Computed values

When KBiO3 (space group Pn-3) is calculated with HSE06, the theoretical energy band gap is 2.17 eV. In the lab, KBiO3 (phase not stated) shows a band gap of 2.04 eV.
When Ca2 Sn1 Te3 (space group #164) is calculated with r²SCAN, the magnetic moment is 0.00 Bohr magnetons per atom.
We ran PBEsol on ZrMnAl (space group Imma) (compare: structure) and found that its V_PBEsol is 15.31 Å³ per atom, its E_form at the PBEsol level is -0.316 eV per atom and its largest magnetic moment on any atom in GGA-PBEsol is 0.00 μB.
We ran r²SCAN on Ag2 Na3 Pt1 Sn3 (space group #62) and found that its magnetic moment is 0.00 Bohr magnetons per atom.